Calculated properties

r2SCAN+rVV10 gives La2BiO2 (I4/mmm) an elongation of the Wulff shape of 1.02, an equilibrium morphology flatness of 1, a dominant facet family's share of the equilibrium crystal shape (ECS) area of 45 %, a mean specific surface energy of the Wulff polyhedron of 0.89 J m⁻², a formation energy ΔE_f for a 5 nm crystallite of -2.794 eV atom⁻¹ and a sphericity of the equilibrium crystal shape of 0.92. r2SCAN gives Ta5W (100) (C2/m, monoclinic) a WF of 3.8 eV. r2SCAN gives LaBiSe (111) (P4/nmm, tetragonal) a H2O adsorption energy using the regularized-restored SCAN (r²SCAN) functional of -0.87 eV. RPBE predicts that Ti2AlC MAX phase (0001) has a RPBE adsorption energy of H of -1.272 eV.